{"formula": "Cu2ZrTe3", "sg": "C2/m, No. 12", "xc": "r2SCAN", "volume per atom [Å^3/atom]": 25.5}
{"formula": "SrY2F8", "sg": "C2, No. 5", "case": "S_{F} (site 3 of 4), 1 out of 24", "xc": "HSE06", "theoretical maximum gap around the Fermi energy [eV]": 3.341, "theoretical HOMO-LUMO gap [eV]": 2.828, "net spin magnetisation per cell [μ_B]": 1, "maximum local spin moment [μ_B]": 0.699}
{"formula": "MgIrP", "sg": "Pnma", "xc": "PET-OMat-S (machine-learned potential)", "GH [GPa]": 53.05, "Young's modulus (Voigt–Reuss–Hill average) [GPa]": 142.1, "Poisson's ratio from the Hill-averaged bulk and shear moduli": 0.340, "longitudinal acoustic velocity (polycrystalline average) [km/s]": 4.901, "transverse elastic wave velocity in the polycrystal [km/s]": 2.416, "Debye temperature from elastic constants [K]": 326.9}
{"formula": "In6PSb5", "sg": "C2/m", "case": "(100) surface, 12.9 Å film", "xc": "HSE06", "remark": "doubtful: this k-mesh is coarse for a metal", "work function φ [eV]": 4.56}
{"formula": "Y6RhZn5", "sg": "C2/m, No. 12", "case": "Ga_{Zn} (next to 8 Y and 6 Zn), 1 out of 15", "xc": "r2SCAN", "cell parameter a [Å]": 4.995, "unit-cell edge length b [Å]": 14.97, "c-axis lattice parameter [Å]": 7.090, "mean dopant–neighbour distance over the 14 closest atoms [Å]": 3.294, "change in average atomic volume [%]": 0.070}
{"formula": "La3YTe4O4", "sg": "C2, No. 5", "xc": "SevenNet-0 (machine-learned potential)", "bulk modulus B0 [GPa]": 83}
{"formula": "YRh2Ga2", "case": "(100)-oriented slab, approximately 8 Å thick, indexed in the unit cell of the ordered structure", "xc": "PBEsol", "average DOS within approximately ±0.2 eV of the Fermi level [states/eV per atom]": 0.490}
{"formula": "alpha-BiFeO3", "case": "Ag_{Bi}, 1 out of 6", "xc": "HSE12", "theoretical HOMO-LUMO gap [eV]": 1.328, "net spin magnetisation per cell [μ_B]": 0.000, "maximum local spin moment [μ_B]": 4.140}